Zn4MnSe5 (zinc manganese selenide) in I-4, No. 82 by r2SCAN+rVV10 => largest spin moment within a sphere 4.27 μB
KCrSnSe4 (potassium chromium tin selenide) in Pm, No. 6 by r2SCAN+rVV10 => largest spin moment within a sphere 2.90 μB
Th2PuN5 (thorium plutonium nitride) in C2/c, No. 15 by r2SCAN meta-GGA => largest spin moment within a sphere 1.19 μB, best other order less best altermagnet -7.8 meV per magnetic atom
MnAl2TiO6 (manganese aluminum titanium oxide) in R3, No. 146 by r2SCAN+U => largest spin moment within a sphere 4.10 μB